| Crystal | Symmetry | System | Method | Remark | Result |
|---|---|---|---|---|---|
| Mg2ZrO4 | P4122 | (001) surface | r2SCAN meta-GGA | - | r2SCAN-calculated energy of nondissociative adsorption of H<sub>2</sub> -0.13 eV |
| trigonal PbTe<sub>2</sub>(11-22) slab | P-3m1, trigonal | - | r²SCAN+rVV10 | perhaps lowered by a distortion | γ<sub>surf</sub> 0.20 J/m2 |